crystal & symmetry & theory & near-Fermi-level density of states (DOS, window half-width ≈ 0.2 eV) [states/eV per atom] \\
\hline
hexagonal InBiO$_2$ & P6$_3$/mmc & r2SCAN & 0.129 \\